DFT results

Crystal; Space group; System; Method; Remark; ¹⁷⁷Hf principal hyperfine coupling constant (smallest in magnitude) [MHz]; ¹⁷⁷Hf principal hyperfine coupling constant (middle by magnitude) [MHz]; Largest-magnitude principal value of the ¹⁷⁷Hf hyperfine tensor [MHz]
monoclinic hafnia; P21/c, No. 14; niobium substitutional on hafnium neighboring an oxygen monovacancy (Nb_Hf–V_O), charge -3, spin 1, on the O site with 3 Hf at a mean 2.08 Å, about C1 symmetry, nucleus: Hf with 6 O at 2.11 to 2.46 Å and 1 Nb at 2.78 Å, 2.78 Å from the atom with the most spin; HSE06; "hardly checked against measurements for such a metal; the ground state is unsure; the isotropic part lacks core polarization"; 56.3; 62.4; 71.4